{"formula": "CdGaPS", "sg": "R3m", "xc": "Boltzmann equation in r2SCAN+rVV10", "Wigner coherence term as a fraction of the total lattice thermal conductivity at 300 K (r2SCAN, Boltzmann transport) [%]": 0.28, "ratio of largest to smallest principal lattice thermal conductivity at 300 K from the phonon Boltzmann equation at the r²SCAN level": 1.34, "lowest directional κL at 300 K (r2SCAN, phonon BTE) [W m⁻¹ K⁻¹]": 15.56, "r2SCAN Boltzmann-equation mean phonon linewidth relative to frequency at 300 K [%]": 0.70, "average lattice thermal conductivity at 300 K from the Boltzmann transport equation with r2SCAN [W m⁻¹ K⁻¹]": 19.08}